| formula | system | theory | remark | adsorption energy (negative if bound) [eV] |
|---|---|---|---|---|
| CH3CH2I adsorbed on Ru(0001) precovered with 1.3 dmpd per nm² | 1.59 nm² cell, dmpd: 2,4-dimethylpentadienyl | r2SCAN+rVV10//rev-vdW-DF2 | the same calculation in rev-vdW-DF2 missed its lab check on clean surfaces | -1.46 |